DFT results

1. MgNiF5 (space group C2/c): r2SCAN meta-GGA enthalpy of formation -2.70 eV/atom
2. Mg₂MnSnO₆ (space group P-31c, no. 163): r2SCAN+U+rVV10 calculated direct band gap 3.38 eV
3. Cr(NH₃)₄O(OH)·2H₂O (space group Cm, no. 8): r2SCAN+rVV10 G 10 GPa, Young's modulus 26 GPa
4. Zn2NiO4 (space group P4122): r2SCAN+U volume per atom 10.0 Å³ per atom
5. Ge₂Te₃ (space group R-3m, no. 166): rev-vdW-DF2 magnetization M 0.00 μ_B/atom
6. CaZn₂F₆ (space group P-31m, no. 162): r2SCAN meta-GGA enthalpy of formation -3.12 eV/atom
7. Lu₂RuO₅ (space group P2₁/c, no. 14): r2SCAN meta-GGA (remark: the magnetic order is undecided) magnetization M 0.25 μ_B/atom
8. Al5B12 (space group P6/mmm): r2SCAN meta-GGA magnetization M 0.00 μ_B/atom
9. B₂CO (space group Pmn2₁, no. 31): HSE06 hybrid DFT calculated direct band gap 3.08 eV
10. AuCrS₂ (space group P6₃/mmc, no. 194), element: S, hole: whole: r2SCAN, with a whole hole S K-edge energy at the first inflection point (full core hole) 2470.4 eV, position of the first S K-edge XANES peak (full core hole) 2472.7 eV, full-core-hole (FCH) S 1s photoabsorption cross section at the lowest-energy peak 0.119 Mb, position of the most intense feature in the sulfur K-edge spectrum calculated with a full 1s hole 2479.4 eV
11. Cu₃SiTe (space group Cmcm, no. 63): r2SCAN+rVV10 enthalpy of formation 0.00 eV/atom
12. K2Pb2O3 (space group I213): r2SCAN+rVV10 D_calc 6.17 g/cm³, E_hull (compound itself excluded from the hull) -56 meV per atom, atomization energy per atom 3.82 eV/atom [experimental value: density 5.98 g/cm³ (cubic)]
13. Cu2Sb-type MnAlGe (space group P4/nmm): r2SCAN meta-GGA site magnetic moment (max.) 2.59 μ_B, volume magnetization μ_0M 0.62 T, modulus of the electron spin polarization P(E_F) 45 %, min(E_non-FM) − E_FM 18 meV per magnetic atom [experimental value: ordered moment 1.7 μB (Cu2Sb type, for Mn, M(I) site), saturation magnetisation 0.36 T]
14. chalcopyrite ZnGeSb₂ (space group I-42d, no. 122): HSE06 hybrid DFT calculated direct band gap 0.59 eV, calculated band gap including spin-orbit coupling 0.37 eV
15. antifluorite Ca₂Sn: HSE06 hybrid DFT calculated direct band gap 1.22 eV [experimental value: Ca2Sn (Pnma): band gap 0.9 eV (298 K, from conductivity slope or optical absorption edge, not stated which)]
16. LaRuB (space group P2₁/c, no. 14): r2SCAN meta-GGA D_calc 7.31 g/cm³, atomization energy per atom 5.92 eV/atom, electronic density of states at the Fermi level N(E_F) 0.469 per eV per atom
17. Cu₂Zn₃S₄ (space group P6₃/mmc, no. 194): r2SCAN+rVV10 D_calc 4.69 g/cm³, E_hull (compound itself excluded from the hull) 178 meV per atom, atomization energy per atom 3.39 eV/atom, electronic density of states at the Fermi level N(E_F) 0.07 per eV per atom
18. YMo₂N₅ (space group Pnc2, no. 30): r2SCAN meta-GGA enthalpy of formation -0.75 eV/atom
19. Mo₆Co₅Si₇ (space group C2/m, no. 12), (11-1) surface, nonmagnetic calculation: r2SCAN meta-GGA surface energy σ 2.47 J m⁻²
20. Ni₂InAlO₅ (space group P2₁, no. 4): HSE06 hybrid DFT enthalpy of formation -1.96 eV/atom
21. CaPbCu₂F₈ (space group P4/mcc, no. 124): r2SCAN+U (remark: the magnetic order is undecided) magnetization M 0.00 μ_B/atom
22. LaPtNbO₆ (space group P2₁/c, no. 14): HSE06 hybrid DFT volume per atom 12.8 Å³ per atom
23. BeO (space group P6₂22, no. 180): r2SCAN meta-GGA r2SCAN high-frequency relative permittivity 3.34 [experimental value: BeO (wurtzite, P63mc): electronic permittivity 3]
24. Mg₂MoO₅ (space group P-1, no. 2): r2SCAN+U magnetization M 0.00 μ_B/atom